First-principles data

We ran OFR2 on ordered KPbAs0.5Sb0.5 in P3m1, trigonal (remark: doubtful: it includes the strain energy of another functional's geometry) and found that its E_f is -0.37 eV/atom.
We ran LDA on ordered Mg0.5Cd0.5Se0.5Te0.5 in R3m, rhombohedral (remark: doubtful: it includes the strain energy of another functional's geometry) and found that its E_f is -0.73 eV/atom.
We ran rVV10 on SnSbAs2 in R3m, rhombohedral and found that its E_f is 0.05 eV/atom.
We ran MACE-MPA-0 (machine-learned potential) on ZrNbSn2Se8 in Pm, monoclinic (remark: doubtful: it includes the strain energy of another functional's geometry) and found that its E_f is -0.66 eV/atom.
We ran GGA-PBEsol on ordered Si0.5Ge0.5C in Cm, monoclinic and found that its E_f is 0.05 eV/atom.
We ran SCAN+rVV10 on Co7Cu3 in P-6m2 (remark: doubtful: it includes the strain energy of another functional's geometry) and found that its E_f is 0.06 eV/atom.
We ran GGA-PBEsol on TiV3Pd8 in C2/m (remark: doubtful: it relaxed to a cell whose proportions differ from the given one's by over 8%) and found that its E_f is -0.39 eV/atom.
When Sr4Sb2O in I4mm, tetragonal is calculated with SevenNet-0 (machine-learned potential) (remark: doubtful), the E_f is -1.59 eV/atom.
When Hf7ZrC3N5 in P3m1 is calculated with r²SCAN, the E_f is -1.50 eV/atom.
We ran r2SCAN+SOC on RbLiTeCl6 in P312, trigonal (remark: doubtful: it includes the strain energy of another functional's geometry) and found that its E_f is -1.38 eV/atom.
When Mg2AgInSe4 in I-42m is calculated with SCAN (remark: doubtful: it includes the strain energy of another functional's geometry), the E_f is -0.95 eV/atom.
We ran SOGGA on Co4ZrNbGe4 in Cmmm and found that its E_f is -0.45 eV/atom.
We ran HSE06 on BeZnHg3Te5 in P1, triclinic and found that its E_f is -0.37 eV/atom.
When MgZn2Al3Sb3Te3 in Cm is calculated with GGA-PBEsol, the E_f is -0.30 eV/atom.
We ran PET-MAD-S 1.6 (machine-learned potential) on ScZrGe4 in Amm2 and found that its E_f is -0.62 eV/atom.
We ran r2SCAN-L on Au12Cu3Zn in P4/mmm, tetragonal (remark: doubtful: it includes the strain energy of another functional's geometry) and found that its E_f is -0.02 eV/atom.